formula; space group; system; functional; remark; result
orthorhombic Sc₂In₃AlN₆; #65; fixed Sc₂Ga₃AlN₆ cell; HSE06; -; calculated direct gap Eg,dir 3.827 eV
cubic Sn₃TaC; #221; -; HSE06; -; density of states within about 0.2 eV of the Fermi energy 0.529 states/eV per atom
Pd7In; I4/mmm; +2% uniaxial strain along [100]; HSE06; without LO-TO splitting; highest optical phonon frequency at Γ 209 cm-1
cubic Ba₂ZnPb; #225; -; PBEsol+SOC; -; softest optical mode frequency at q = 0 (negative if unstable) 56.46 cm-1
TaGe2; P6222; at 20 GPa; r2SCAN; -; ΔV/V0 -9.416 %
orthorhombic LaSeCl; #62; -; GW (G0W0 from HSE06); -; calculated E_gap 2.6 eV
hexagonal CaPdO₃; #182; -; SCAN+rVV10; doubtful; me* 2.00 m_e
trigonal PbSi₄C₅; #156; -; LAK; -; calculated direct gap Eg,dir 1.401 eV